Simulation summary

Compound	Case	Functional	Remark	Log10 of the defect's own diffusion coefficient in cm²/s at 300 °C (across [01-1])
adsorbed Si atom on Ru/Si-terminated RuSi(211) (CsCl type)	non-reconstructed surface	RPBE + transition-state theory with r²SCAN vibrations	the same calculation in r2SCAN missed its lab check on pure metals' adatoms; this ideal face wouldn't be stable in equilibrium	-10.6